DFT results

Within LDA, AlB₃N₃P (space group #25) is found to have a N(E) within ~0.2 eV of EF of 0.217 states/eV per atom. TiSnS₄ (space group #74) (-3% biaxial strain in the (001) plane) was studied in PET-OMAD-S (machine-learned potential), where its atomic volume equals 20.3 Å3/atom. VMoN₂ (space group #187) (-1% biaxial strain in the (0001) plane) was studied in PBEsol, where its unit-cell parameter a equals 2.751 Å, its c-axis length equals 10.95 Å, its crystallographic density Dx equals 8.088 g/cc, its average nearest-neighbour interatomic distance equals 2.079 Å, its min. N–1NN distance equals 2.038 Å and its largest N–ligand distance in the first coordination shell equals 2.155 Å. Cu₂F₃ (space group #167) was studied in WC, where its formation enthalpy equals -1.32 eV/atom.